{"formula": "Sb5B24O2N22Br6F", "sg": "P1", "xc": "r²SCAN+rVV10", "density [g/cm³]": 3.33, "energy above competing phases [meV/atom]": 26, "cohesive energy [eV/atom]": 6.08}
{"formula": "PtAlSi", "sg": "F-43m, cubic", "xc": "r2SCAN", "shear modulus [GPa]": 42, "Young's modulus [GPa]": 117}
{"formula": "Ni3Mo8N12", "sg": "R-3", "xc": "r2SCAN", "remark": "the magnetic order is undecided", "net moment [μB/atom]": 0.08}
{"formula": "BaCoInO4", "sg": "P-1, triclinic", "xc": "r²SCAN+U", "density [g/cm³]": 6.61, "energy above competing phases [meV/atom]": 94}
{"formula": "Be8BC2N", "sg": "P4/mmm, tetragonal", "xc": "r2SCAN", "volume [Å³/atom]": 6.9}
{"formula": "TiMn2SiC2", "sg": "P63/mmc", "xc": "r2SCAN", "shear modulus [GPa]": 107, "Young's modulus [GPa]": 272}
{"formula": "BaHfTe2", "sg": "Pmmn, orthorhombic", "xc": "r2SCAN", "density [g/cm³]": 6.67, "energy above competing phases [meV/atom]": 74, "cohesive energy [eV/atom]": 4.63, "states at Fermi level [per eV per atom]": 0.23}
{"formula": "CaPd5C3", "sg": "P-3, trigonal", "xc": "r2SCAN", "density [g/cm³]": 7.97, "energy above competing phases [meV/atom]": 64, "cohesive energy [eV/atom]": 5.24, "states at Fermi level [per eV per atom]": 0.69}
{"formula": "SrFe4Si2P2", "sg": "P4/nmm, tetragonal", "xc": "r2SCAN", "density [g/cm³]": 5.35, "energy above competing phases [meV/atom]": 36, "cohesive energy [eV/atom]": 4.59, "states at Fermi level [per eV per atom]": 0.21}
{"formula": "Mo4C", "sg": "P21", "xc": "r2SCAN", "volume [Å³/atom]": 13.8}
{"formula": "Rh7IrAl8", "sg": "Pm-3m, cubic", "xc": "r2SCAN", "density [g/cm³]": 8.85, "energy above competing phases [meV/atom]": 0, "cohesive energy [eV/atom]": 5.77, "states at Fermi level [per eV per atom]": 0.25}
{"formula": "barium monoferrite", "sg": "P6_3, hexagonal", "xc": "r2SCAN", "density [g/cm³]": 4.66, "energy above competing phases [meV/atom]": 13, "cohesive energy [eV/atom]": 5.41, "observed": "BaFe2O4 (hexagonal, P63/mmc): density 4.78 g/cm³ (298 K, X-ray)"}